Simulation summary

compound; space group; functional; mean net atomic charge of Ta from Bader analysis [e]; mean net atomic charge of V from Bader analysis [e]; mean net atomic charge of O from Bader analysis [e]
Ta3VO8; Cm; r²SCAN+U; 2.84; 1.64; -1.27